r2SCAN+rVV10 predicts that the (310) surface of Ta5W (space group C2/m) has a surface energy of 3.03 J/m2. r2SCAN meta-GGA predicts that the (100) Sr₃TiTa₄O₁₅ surface (space group Pc) has a surface energy of 1.18 J/m2. r2SCAN meta-GGA predicts that the (100) BeSnAsP surface (space group Cc) (remark: may be polar) has a surface energy of 0.93 J/m2. r2SCAN+rVV10 predicts that the (011) Pd₂SnBi surface (space group Pmmn) has a surface energy of 1.08 J/m2. r2SCAN meta-GGA gives the (010) ErFe₂Co₂B surface (space group Cmm2) a surface energy of 2.18 J/m2. r2SCAN+rVV10 gives the (001) surface of Hg4Te3S (space group P-4m2) a surface energy of 0.24 J/m2. r2SCAN meta-GGA predicts that the (012) Ni₃RhSi₄ surface (space group P2₁/m) (without spin polarization) has a surface energy of 1.67 J/m2. r2SCAN meta-GGA predicts that the (110) pyrochlore Lu₂V₂O₇ surface has a surface energy of 1.20 J/m2. r2SCAN meta-GGA predicts that the (10-10) strontium gallate surface (space group P6₃) has a surface energy of 1.31 J/m2. r2SCAN meta-GGA gives the (10-13) PaPt₃ surface (space group P6₃/mmc) a surface energy of 1.65 J/m2. r2SCAN+rVV10 gives the (230) Be₂GeSiN₄ surface (space group Pc) (remark: may be polar) a surface energy of 2.68 J/m2. r2SCAN meta-GGA predicts that the (111) surface of Nb2B3 (space group Cmcm) has a surface energy of 2.69 J/m2. r2SCAN meta-GGA predicts that the (10-14) rhombohedral LAO surface has a surface energy of 1.50 J/m2. r2SCAN+rVV10 predicts that the (0001) Dy₂Sc surface (space group P6₃/mmc) has a surface energy of 1.17 J/m2. r2SCAN meta-GGA gives the (110) surface of Li5NbO5 (space group P-1) a surface energy of 0.64 J/m2. r2SCAN meta-GGA predicts that the (110) surface of In2Ta3Cl9 (space group C2/m) has a surface energy of 0.11 J/m2. r2SCAN+rVV10 gives the (10-10) TlNb₆Te₃S₅ surface (space group P-6) a surface energy of 0.92 J/m2. GGA-PBEsol gives the (100) Au₃In surface (space group Pmmn) a surface energy of 0.87 J/m2. r2SCAN meta-GGA gives the (210) Nb₃B₂ surface (space group P4/mbm) a surface energy of 3.33 J/m2. r2SCAN+rVV10 gives the (02-21) HgZnTeS surface (space group R3m) a surface energy of 0.50 J/m2. r2SCAN+rVV10 predicts that the (11-20) Bi₃SbSe₆ surface (space group R3m) has a surface energy of 0.56 J/m2. r2SCAN+rVV10 gives the (110) surface of Hg2In5Te2 (space group Cmce) (remark: perhaps lowered by a distortion) a surface energy of 0.43 J/m2. r2SCAN+rVV10 gives the (411) Cs₄O surface (space group I4₁/amd) a surface energy of 0.08 J/m2. r2SCAN+rVV10 predicts that the (310) Mg₂CdTeSe₂ surface (space group Cmc2₁) has a surface energy of 0.47 J/m2.